{"formula": "PdCuAsO", "sg": "P4/nmm", "case": "(100) surface, 3.9 Å film", "xc": "DFT-r2SCAN", "calculated Eg [eV]": 0.00}
{"formula": "monoclinic In6P2As3Sb", "sg": "P2/m", "case": "neutral V_As center (site 1 of 2), 24-atom host supercell", "xc": "DFT (LDA)", "average DOS within approximately ±0.4 eV of the Fermi level [states/eV per atom]": 0.423}
{"formula": "monoclinic CdGa2GeO6 (001)", "sg": "C2/c", "case": "10.5 Å thick layer", "xc": "DFT-r2SCAN", "EA [eV]": 5.15}
{"formula": "tetragonal ordered Cs0.8K0.2Au", "sg": "P4/mmm", "xc": "DFT-PBEsol", "remark": "without LO-TO splitting", "top zone-centre optical mode [1/cm]": 123}
{"formula": "tetragonal SrCa6Mg2", "sg": "P4/mmm", "case": "neutral V_Sr center, 36-atom host supercell", "xc": "DFT-HSE06", "average DOS within approximately ±0.4 eV of the Fermi level [states/eV per atom]": 0.873}
{"formula": "tetragonal VMo4Ge3 (101)", "sg": "I4/mcm", "case": "6.5 Å thick layer", "xc": "DFT-r2SCAN", "surface energy γ [J/m2]": 1.96}
{"formula": "PtAu3", "case": "(110) film, about 8 Å thick ({100} on the underlying cubic axes)", "xc": "DFT-r2SCAN", "work function φ [eV]": 5.29}
{"formula": "triclinic K3ScH5F", "sg": "P1", "xc": "PET-MAD-S 1.6 (machine-learned potential)", "remark": "doubtful: the cell and its end members may not have kept one structure", "mixing energy relative to K3ScF6 and K3ScH6 in the C2/m structure [meV atom⁻¹]": -4.082}
{"formula": "W2Mo3S5Se5", "sg": "Cm", "case": "sheet, 2 layers", "xc": "optB88-vdW", "calculated direct gap Eg,dir [eV]": 1.450}
{"formula": "β-Ga2Se3", "sg": "Cc", "case": "Rh substituting for Ga (site 1 of 2), 25% Rh", "xc": "DFT-r2SCAN", "unit-cell parameter a [Å]": 6.527, "lattice constant b [Å]": 11.92, "length of lattice vector c [Å]": 6.542, "average of the 4 shortest interatomic distances from the doping site [Å]": 2.396, "relative change in volume per atom [%]": -3.309}
{"formula": "monoclinic ZnCu3Sn3SiP8", "sg": "C2", "xc": "DFT-r2SCAN", "calculated Eg [eV]": 0.00}
{"formula": "hexagonal Ca2Au3Bi", "sg": "P6/mmm", "case": "Mg_Ca center (next to 8 Au, 4 Bi and 2 Ca), with 8.33% magnesium", "xc": "DFT-HSE06", "remark": "doubtful", "average DOS within approximately ±0.4 eV of the Fermi level [states/eV per atom]": 0.271}
{"formula": "tetragonal CaRh2Al2", "sg": "P4/mbm", "xc": "PET-MAD-S 1.6 (machine-learned potential)", "lowest Γ-point phonon frequency excluding acoustic modes (imaginary reported as negative) [1/cm]": -86.03}
{"formula": "monoclinic TiPt3S3Se5", "sg": "Cm", "case": "neutral V_Se center (site 5 of 5), 24-atom cell, chemical potentials of the pure elements", "xc": "r²SCAN+D3(BJ)-ATM+SOC", "remark": "doubtful: it includes the strain energy of another functional's geometry", "E_f [eV]": 1.98}
{"formula": "cubic ordered W0.25Mo0.75", "sg": "Pm-3n", "case": "neutral V_W center, W-rich limit, 32-atom supercell", "xc": "DFT-r2SCAN", "E_f [eV]": 3.32}
{"formula": "orthorhombic TlGaO2 (010)", "sg": "Ima2", "case": "4.0 Å thick layer", "xc": "DFT-r2SCAN", "surface energy γ [J/m2]": 0.86}
{"formula": "cubic Sr2TaNbO6", "sg": "Fm-3m", "xc": "DFT-PBEsol", "average volume per atom [Å^3/atom]": 13.0}
{"formula": "orthorhombic CsRbTe3", "sg": "Cmc21", "xc": "DFT-HSE06", "calculated Eg [eV]": 1.30}
{"formula": "tetragonal SrRhCoAs2 (100)", "sg": "I-4m2", "case": "3.9 Å thick layer", "xc": "TM", "average DOS within approximately ±0.2 eV of the Fermi level [states/eV per atom]": 0.853, "spin polarization near EF [%]": -38.30, "maximum spin magnetic moment on a single atom [μB]": 0.917}
{"formula": "tetragonal CrSnO4", "sg": "I-4m2", "xc": "optB88-vdW", "average DOS within approximately ±0.4 eV of the Fermi level [states/eV per atom]": 0.288, "spin polarization near EF [%]": 98.55, "maximum spin magnetic moment on a single atom [μB]": 1.932}
{"formula": "cubic ZrCoNiZn (110)", "sg": "F-43m", "case": "4.2 Å thick layer", "xc": "DFT-HSE06", "remark": "doubtful", "average DOS within approximately ±0.2 eV of the Fermi level [states/eV per atom]": 0.488}
{"formula": "triclinic PVS4", "sg": "P-1", "xc": "r²SCAN+D3(BJ)", "average DOS within approximately ±0.4 eV of the Fermi level [states/eV per atom]": 0.155, "maximum spin magnetic moment on a single atom [μB]": 1.450}
{"formula": "MgCd2S3", "case": "(10-10) film, about 10 Å thick ({211} on the underlying cubic axes)", "xc": "DFT-PBEsol", "EA [eV]": 4.54}
{"formula": "orthorhombic Sr3AgIn (001)", "sg": "Cmcm", "case": "5.6 Å thick layer", "xc": "DFT-PBEsol", "surface energy γ [J/m2]": 0.51}
{"formula": "triclinic SrAs2SeS3", "sg": "P1", "xc": "MACE-MPA-0 (machine-learned potential)", "G_Hill [GPa]": 9.79, "Young's modulus (Voigt–Reuss–Hill average) [GPa]": 25.28, "highest zone-center phonon frequency of the computed cell [1/cm]": 361.5, "mixing energy relative to SrAs2S4 and SrAs2Se4 in the P1 structure [meV atom⁻¹]": -6.502, "Poisson's ratio (Voigt–Reuss–Hill average)": 0.292, "polycrystalline longitudinal sound velocity [km/s]": 3.130}
{"formula": "trigonal In7GaTe2Se6", "sg": "P3m1", "xc": "HSE06+D3(BJ)", "calculated largest gap near EF [eV]": 1.056, "calculated HOMO-LUMO energy gap ΔEHL [eV]": 1.056}
{"formula": "CaScTiPt2", "sg": "I-4m2", "case": "(100) surface, 8.7 Å film", "xc": "rev-vdW-DF2", "surface energy γ [J/m2]": 1.49}
{"formula": "monoclinic Na2Li2ZrSO3", "sg": "Cm", "xc": "AM05", "remark": "doubtful: it includes the strain energy of another functional's geometry", "mixing energy relative to Na2Li2ZrO4 and Na2Li2ZrS4 in the C2/m structure [meV atom⁻¹]": 27.28}
{"formula": "tetragonal RuCo2Ni2Al5", "sg": "P4mm", "xc": "MACE-MPA-0 (machine-learned potential)", "elastic stiffness coefficient c44 [GPa]": 116.6, "Poisson's ratio (Voigt–Reuss–Hill average)": 0.272, "polycrystalline longitudinal sound velocity [km/s]": 6.895, "aggregate shear-wave velocity VS [km/s]": 3.857, "Debye temperature from elastic constants [K]": 555.2}
{"formula": "trigonal NbCoTe2", "sg": "P3m1", "case": "neutral V_Nb center, 36-atom host supercell", "xc": "DD-r²SCANH", "calculated largest gap near EF [eV]": 0.447, "M_tot per cell [μB]": 1, "maximum spin magnetic moment on a single atom [μB]": 1.309}
{"formula": "orthorhombic ordered InP0.5As0.5 (100)", "sg": "Pca21", "case": "3.6 Å thick layer", "xc": "HSEsol", "calculated direct gap Eg,dir [eV]": 2.603}
{"formula": "tetragonal VW2", "sg": "I4/mmm", "xc": "DFT-r2SCAN", "unit-cell parameter a [Å]": 3.106, "length of lattice vector c [Å]": 9.285, "crystal density [g cm⁻³]": 15.52, "⟨dNN⟩ [Å]": 2.676, "shortest nearest-neighbor distance [Å]": 2.676}